| Compound | Symmetry | Case | Theory | Result |
|---|---|---|---|---|
| CsScS2 | P63/mmc | under an applied pressure of 1.5 GPa | HSE | lattice constant a 3.839 Å; lattice constant c 15.71 Å; density 4.008 g/cm³; mean distance to the nearest neighbour 2.802 Å; shortest distance from Cs to its first shell of neighbours 3.378 Å; longest distance from Cs to its first shell of neighbours 3.378 Å |
| Sr4PBiS | I4mm | under an applied pressure of 3 GPa | GLLB-SC | hole mass (harmonic mean over directions) 0.626 m_e |
| MgCd4S4Te | R3m | under uniaxial strain of +2.4% in the [0001] direction, other dimensions fixed | HSE | calculated smallest direct gap 0.688 eV; energy relative to the unstrained cell 4.176 meV/atom; uniaxial stress, positive in tension 2.073 GPa |
| KBiZr2O6 | R3 | - | HSE | lattice constant a 5.831 Å; lattice constant c 14.63 Å; density 6.091 g/cm³; mean distance to the nearest neighbour 2.136 Å |
| Pb7S5Se2 | C2/m | - | HSE | shortest distance from S to its first shell of neighbours 2.975 Å; longest distance from S to its first shell of neighbours 3.009 Å |
| C6H10O6 | C2 | under an applied pressure of 6 GPa | r2SCAN+D3(BJ) | volume 7.2 Å³/atom |
| Na4AlGaF10 | C2/m | shear strain of +5.4% between the [100] and [010] directions | GGA-PBEsol | calculated band gap 5.54 eV |
| Co5Pd2Ni5 | C2/m | - | PET-OMat-S (machine-learned potential) | shear modulus (Hill average) 87.66 GPa; Young's modulus (Hill average) 226.4 GPa; Poisson's ratio (Hill average) 0.291; longitudinal speed of sound in a polycrystal 5.589 km/s; transverse speed of sound in a polycrystal 3.032 km/s; elastic Debye temperature 444.6 K |
| CH2As4 | P1 | - | rev-vdW-DF2 | lowest optical phonon at the zone centre (negative if imaginary) 39.65 cm⁻¹ |
| AgGaOS | P21/c | - | evGW0@r2SCAN | calculated band gap 2.14 eV |
| Rb3RhH6 | Fm-3m | under an applied pressure of 3 GPa | mBJ | calculated smallest direct gap 4.233 eV |
| NbCu3 | Fm-3m | - | GGA-PBEsol | density of states within about 0.2 eV of the Fermi level 0.371 states/eV per atom; mean Fermi velocity 4.023 10⁵ m/s; shear modulus (Hill average) 54.38 GPa; Young's modulus (Hill average) 148.4 GPa; Poisson's ratio (Hill average) 0.365 |